Computed values

4H-carborundum, interstitial platinum atom by DD-RSH-CAM => dNN(Pt–C) at q = +2 1.83 angstrom, dNN(Pt–C) at q = +1 1.91 angstrom, dNN(Pt–C) at q = 0 1.99 angstrom
diamond (carbon), platinum at a substitutional site by DD-RSH-CAM => dNN(Pt–C) at q = +2 1.84 angstrom, Pt displacement from the ideal lattice site, charge state +2 0.03 angstrom, dNN(Pt–C) at q = +1 1.85 angstrom, Pt displacement from the ideal lattice site, charge state +1 0.09 angstrom, dNN(Pt–C) at q = 0 1.83 angstrom, Pt displacement from the ideal lattice site, charge state 0 0.22 angstrom